DFT results

compound	symmetry	method	result
Ag₂Sn₂SiGe₃Te₈	C2/m	DFT-r2SCAN	Ge–neighbour distance averaged over the 6 closest atoms 2.973 Å; Si–neighbour distance averaged over the 6 closest atoms 2.889 Å
Sn₂PbGeSeTe₃	Pm	DFT-PBEsol	Ge–neighbour distance averaged over the 6 closest atoms 3.064 Å; Pb–neighbour distance averaged over the 6 closest atoms 3.124 Å
ordered CoSi₀.₂₅Ge₀.₇₅	Cm	DFT-r2SCAN	Ge–neighbour distance averaged over the 6 closest atoms 2.390 Å; Si–neighbour distance averaged over the 6 closest atoms 2.401 Å
palladium nickel germanide (Pd₃NiGe₄)	Pm	DFT-r2SCAN	Ge–neighbour distance averaged over the 6 closest atoms 2.542 Å
Zr3GeS2Se6	P1	rev-vdW-DF2	Ge–neighbour distance averaged over the 6 closest atoms 2.602 Å
ordered Si₀.₆₂₅Ge₀.₃₇₅N₂	P1̄	DFT-HSE06	Ge–neighbour distance averaged over the 6 closest atoms 1.973 Å
PtPdNi₂Si₂Ge₂	Pm	DFT-r2SCAN	Ge–neighbour distance averaged over the 6 closest atoms 2.471 Å; Si–neighbour distance averaged over the 6 closest atoms 2.463 Å
PbGe₂Se₃	Cmcm	DFT-r2SCAN	Ge–neighbour distance averaged over the 6 closest atoms 2.881 Å